{"formula": "In-Zn-O in the amorphous phase (In:Zn at. ratio 1:2)", "case": "Zn atom (with a share of the trapped electrons; neighbours O at 1.96, 1.99 and 2.02 Å; nearest metal Zn at 2.49 Å; 4.01 Å from the defect) at interstitial H (charge -1; as a hydroxyl; nearest metals Zn at 2.5 Å, Zn at 2.6 Å, Zn at 2.6 Å, In at 2.7 Å and In at 2.7 Å)", "xc": "r2SCAN", "remark": "such values missed their lab check; a learned potential made the glass; it may ionize in a larger cell; metals trap two of the electrons, and in HSE06 such forms are almost never as stable as charge +1; includes a lasting rearrangement of the glass", "zinc-67 quadrupolar coupling C_Q [MHz]": -14.8, "EFG asymmetry parameter η": 0.74}
{"formula": "monoclinic ZrO2", "sg": "P21/c", "case": "Ir on Zr's site, net spin 2 μB at charge +1 and 1 μB at charge 0", "xc": "HISS", "remark": "the spin is unsure; such values missed their lab check", "vertical optical emission energy, conduction band to defect, charge +1 before capture [eV]": 3.10, "E_opt (vertical), electron photoionization to the conduction band from charge 0 [eV]": 4.98}
{"formula": "beta-Ga2O3", "sg": "C2/m", "case": "C on O's site next to Ti on Ga's site, charge -1, on the O site with 4 Ga at 1.87 to 2.07 Å and the Ga site with 6 O at 1.94 to 2.07 Å, atom: C with 3 Ga at 1.88 to 2.00 Å and 1 Ti at 1.93 Å, part of the defect", "xc": "r2SCAN ΔSCF", "remark": "such values missed their lab check", "C 1s BE shift due to initial-state effects, relative to the C_i defect at q = +4 [eV]": -10.18}
{"formula": "amorphous In-Ga-Zn oxide (In:Ga:Zn = 1:3:6)", "case": "O atom (bonded to 4 Zn; 2.82 Å from the defect) at interstitial H (charge -1; as a hydroxyl; nearest metals Zn at 2.4 Å, Ga at 2.4 Å, Ga at 2.6 Å, Ga at 2.8 Å and Zn at 3.1 Å)", "xc": "r2SCAN", "remark": "not checked against measurements; a learned potential made the glass; metals trap two of the electrons, and in HSE06 such forms are almost never as stable as charge +1; without the cell's charged background, about 0.2 eV higher per unit of positive charge; with the core hole its sign may differ", "initial-state contribution to the O 1s binding energy shift from the average over O atoms in the defect-free film [eV]": 0.10, "defect-induced initial-state shift in the O 1s binding energy of the same atom [eV]": 0.03}
{"formula": "dissociation of adsorbed IrCl(CO)3 into adsorbed IrCl(CO)2 and CO on the Al/Ir-terminated IrAl(110) surface bearing 5.9 Cl atoms per nm²", "case": "A = 1.02 nm²", "xc": "RPBE//rev-vdW-DF2", "remark": "the layer rearranges into a higher form than its reference, and a lower one may exist; an adsorbed state may be short-lived; the surface itself rearranges; further bonds break past the saddle; the reactant is unbound in this method, so this means little", "energy barrier for the surface reaction from the adsorbed initial state [eV]": 0.40}
{"formula": "amorphous Ga-Zn oxide (Ga:Zn = 2:1)", "case": "O atom (neighbours Ga at 1.81 Å (which has 4 O), Zn at 1.93 Å (4 O), Zn at 1.93 Å (4 O)), defect-free, quenched sample 6, 1 eV broadening, energy scale calibrated to ZnO's measured peak", "xc": "r2SCAN with half a core hole", "remark": "not checked against measurements; a learned potential made the glass", "absolute height of the 1st of 2 peaks in the oxygen K-edge absorption spectrum [Mb]": 1.24, "σ_abs at O K-edge peak 2 of 2 [Mb]": 0.44}
{"formula": "Ru", "sg": "P63/mmc", "case": "solute W on the (0001) surface, unreconstructed, with the A step (close-packed, with a square microfacet), on the vicinal (01-19) surface with terraces 10.5 Å wide on average, between A and B steps in turn, one W per 8.1 Å of step, relative to W in place of a top-layer Ru atom in the terrace's middle", "xc": "PBEsol", "remark": "not checked against measurements", "relative energy of the solute on a step-edge Ru lattice site [eV]": 0.24, "site energy for substitution of a top-layer Ru atom at the foot of the step [eV]": -0.24, "site energy as a step-attached adatom (extra Ru atom referenced to the bulk) [eV]": 0.54, "site energy as a terrace adatom (extra Ru atom referenced to the bulk) [eV]": 1.96}
{"formula": "In-Ga-Zn oxide (amorphous, 10:1:1 metal atomic ratio)", "case": "Ga atom (neighbours O at 1.81, 1.81, 1.91 and 2.00 Å; nearest metal In at 2.85 Å; 2.14 Å from the defect) at an O vacancy (charge +2; the missing O was bonded to 2 In and 1 Ga; nearest metals Ga at 2.1 Å, In at 2.4 Å, In at 2.4 Å, Zn at 2.9 Å and In at 3.5 Å)", "xc": "LAK ΔSCF on r2SCAN geometries", "remark": "not checked against measurements; a learned potential made the glass; without the cell's charged background, about 0.2 eV higher per unit of positive charge", "Ga 2p core-level shift (CLS) from the mean Ga binding energy in the pristine film [eV]": 0.38}
{"formula": "H3PO4-mediated Si–O bond scission in the SiO2 model cluster Si(OH)3-OSi(OH)3 in water", "case": "no further explicit waters, etchant at 1 mol/L, an alternative to the lowest path found, associative path", "xc": "LC-ωPBE-D3(BJ)/SMD//B3LYP-D4", "remark": "this method missed its lab check", "largest free energy barrier at 25 °C measured from the reactants or any preceding minimum [kJ/mol]": 88.8}
{"formula": "N2O on (CH3)3CN/Mo(110) at a precoverage of 2.9 (CH3)3CN/nm²", "case": "A = 1.75 nm²", "xc": "r2SCAN+rVV10//rev-vdW-DF2", "remark": "the same calculation in rev-vdW-DF2 missed its lab check on clean surfaces; an adsorbed state may be short-lived; it may split as it lands", "E_ads (negative if bound) [eV]": -2.61}
{"formula": "F⁻-induced Ta–O bond scission in the Ta2O5 model cluster TaO(OH)2-OTaO(OH)2 in water", "case": "1 extra explicit water, etchant concentration 1 mol dm⁻³, route on which the metal binds the new group first", "xc": "ωB97M-V/C-PCM//B3LYP-D4", "remark": "this method missed its lab check; the metal has fewer neighbors than in many solids, so may react far more easily than its film; the metal may hold too few waters; with so few waters the barrier may be far off; ωB97M-V's barriers on metals are below measured ones; forms with a further bridge, which can be much lower, were left out", "largest free energy barrier at 25 °C measured from the reactants or any preceding minimum [kJ/mol]": 64.5, "log10 of the Eyring rate constant per bond (s⁻¹) at 25 °C and 1 M etchant": 1.5}
{"formula": "4H-SiC", "sg": "P63mc", "case": "Ge on Si's site next to a vacancy of C, on the hexagonal site of Si and the quasi-cubic site of C, net spin 0 μB at charge +2 and 1 μB at charge +1", "xc": "HSE06", "remark": "such values missed their lab check", "reorganisation energy λ for q = +2, starting at the q = +1 equilibrium geometry [eV]": 0.61, "Huang–Rhys factor S for relaxation in charge state +2 from the geometry of charge state +1": 15, "effective mode energy in charge state +2, one-dimensional +2/+1 configuration coordinate [meV]": 36, "reorganisation energy λ for q = +1, starting at the q = +2 equilibrium geometry [eV]": 0.51, "Huang–Rhys factor S for relaxation in charge state +1 from the geometry of charge state +2": 13, "effective mode energy in charge state +1, one-dimensional +2/+1 configuration coordinate [meV]": 35}
{"formula": "Ni3Si", "sg": "Pm-3m, No. 221", "case": "Mo diffusion via vacancies, substituting for Ni, as a complex with a vacant Ni site", "xc": "PBEsol on r2SCAN geometries", "remark": "not checked against measurements; an upper bound; activation energies built on it missed their lab check", "migration barrier in all three dimensions [eV]": 1.07, "highest transition-state energy among the impurity hops, referenced to the ground-state impurity–vacancy complex [eV]": 0.64}
{"formula": "a free-standing (100) film of 7 cation layers cut from tetragonal (P42/nmc) Hf0.5Zr0.5O2", "case": "indexed on a 3.6 × 3.6 × 5.2 Å cell, Hf and Zr in alternate planes, bare", "xc": "HSE06 on r2SCAN+rVV10 geometries", "remark": "not checked against measurements; it may have no barrier to the lower form; only metastable", "E_surf (mean of both faces) [J/m2]": 1.56}
{"formula": "GaP (F-43m) with C on 1.56% of the P sites (3.9×10²⁰ cm⁻³)", "case": "periodic array of neutral dopants, at the undoped r2SCAN lattice, no spin-orbit coupling", "xc": "r2SCAN", "remark": "the same calculation in HSE06 missed its lab check", "optical m* for p-type carriers [m₀]": 0.448, "bare plasma energy [eV]": 1.09}
{"formula": "W monomer on Ta(100)", "xc": "RPBE", "remark": "the same calculation in r2SCAN+rVV10 missed its lab check on metal adatoms", "energy change on adsorbing an isolated atom on the surface (negative if bound) [eV]": -6.867}
{"formula": "amorphous InGaZnO4 surface with OH at an areal density of 6.9 nm⁻²", "case": "C atom (in C6H16HfN2; bonded to 2 H, N and C; one of 2 alike) of the adsorbed product of the step O-H* + O-Hf(NEtMe)3* → (O)2Hf(NEtMe)2* + HNEtMe (earlier: Hf(NEtMe)4 binds at O-H and loses NEtMe as HNEtMe), at a coverage of 0.86/nm²", "xc": "HSE06 ΔSCF on r2SCAN+rVV10 geometries", "remark": "not checked against measurements; one small patch, and a learned potential made the glass; the surface is metastable, as it has a lower form; the product may have lower forms", "XPS chemical shift of C 1s vs. C bonded to 2 H, N and C in Hf(NEtMe)4(g) [eV]": -0.16}
{"formula": "Ge(100)-(2×1) slab with one H per dimer atom, after 2.3 HF molecules per nm² are adsorbed", "case": "reaction HF(g) → HF(surface, split or whole), cell area 1.28 nm²", "xc": "rev-vdW-DF2//r2SCAN+rVV10", "remark": "r2SCAN+rVV10 missed its lab check on metals; a rebuilt layer, which a real surface needn't reach", "mean ΔE_rxn from zero up to this coverage [eV]": -0.41, "avg. reaction energy, initial coverage 1.6 nm⁻², final coverage as stated [eV]": -0.35}
{"formula": "the reaction AlH2(CH3)* → AlH2* + CH3* on Al-terminated Ni2Al3(10-11)", "xc": "harmonic transition-state theory on optB88-vdW//rev-vdW-DF2", "remark": "the same calculation in rev-vdW-DF2 missed its lab check on barriers", "log10 of the forward rate coefficient in s⁻¹ at 200 °C": 4.8, "log10 of the forward rate coefficient in s⁻¹ at 300 °C": 6.1, "log10 of the forward rate coefficient in s⁻¹ at 400 °C": 7.0, "log10 of the site-normalized backward rate constant in s⁻¹ at unit coverages, 300 °C": 6.2, "log10 of the reaction probability per gas-surface collision at 300 °C": 0.0}
{"formula": "Ga-Zn-O in the amorphous phase (Ga:Zn at. ratio 1:2)", "case": "Zn atom (bonded to 4 O at 1.93 to 1.99 Å) (the lower in coupling of 2 such), defect-free, melt-quenched sample 6", "xc": "r2SCAN with semicore states", "remark": "such values missed their lab check; a learned potential made the glass; the sign means little, as η is near 1", "zinc-67 quadrupolar coupling C_Q [MHz]": -13.0}
{"formula": "Al2SiO5 glass", "case": "reaction Si-O + H2 → Si-H + H-O of one molecule with one Si-O bond, one bond selected for low product energy, r = 1.61 Å, CN(attacked Si) = 4 O, CN(leaving O) = 1 Si + 1 Al, angle at the leaving atom 113°", "xc": "r2SCAN+rVV10", "remark": "a learned potential made the glass; other bonds change too; the highest of 2 saddles", "zero-point energy (ZPE) contribution to the transition state energy, referenced to the isolated molecule and the empty glass [eV]": 0.09}
{"formula": "the reaction SiH3CH3* → CH3* + SiH3* on Si-terminated tetragonal MoSi2(112) precovered with 16.9 F per nm²", "case": "1.24 nm² cell", "xc": "harmonic transition-state theory on r2SCAN+rVV10//rev-vdW-DF2", "remark": "the same calculation in rev-vdW-DF2 missed its lab check on clean surfaces' barriers; the surface itself rearranges; the layer rearranges into a higher form than its reference, and a lower one may exist; the layer has a lower arrangement that the search missed; may include a further rebuilding of the surface", "log10 of the site-normalized backward rate constant in s⁻¹ at unit coverages, 300 °C": -11.9}
{"formula": "the gas-phase oxidative addition Ru(Me-amd)2(CO) + N2H4 → Ru(Me-amd)2(NH2)2(CO)", "case": "Me-amd: N,N'-dimethylacetamidinate", "xc": "transition-state theory with Eckart tunneling on PBE0-D3(BJ)//ωB97X-D3(BJ)", "remark": "the same calculation in ωB97M-V missed its lab check on rates; spin-contaminated; may be far slower at low pressure", "log10 k_HPL at 100 °C (k in cm³/molecule/s)": -35.8, "log10 k_HPL at 200 °C (k in cm³/molecule/s)": -31.5, "log10 k_HPL at 300 °C (k in cm³/molecule/s)": -28.5, "log10 k_HPL at 400 °C (k in cm³/molecule/s)": -26.3}
{"formula": "reaction Si3H8* → SiH3SiH2* + SiH3* on Ni-terminated δ-Ni2Si(100) (axes b < a < c) precovered with 5.7 CO per nm²", "case": "A = 1.05 nm²", "xc": "rev-vdW-DF2", "remark": "not checked against measurements; the layer rearranges into a higher form than its reference, and a lower one may exist; it may split as it lands", "ΔEr (each adsorbed species calculated separately) [eV]": -1.31}